DFT results

| crystal | symmetry | system | theory | remark | result |
|---|---|---|---|---|---|
| SnY5Se4 | #87 | - | HSE | doubtful: it includes the strain energy of another functional's geometry | formation energy -1.79 eV per atom |
| PbMnTeO6 | #149 | (11-20) slab, 7.7 Å film | HSE | not the ground state | largest spin moment on one atom 2.725 μB |
| Al3Ru4Mo | #139 | - | LDA | - | density of states within about 0.4 eV of the Fermi level 0.501 states/eV per atom |
| GaHf2C | #194 | (11-20) slab, 6.5 Å film | PET-OMat-S (machine-learned potential) | - | surface energy 1.94 J/m² |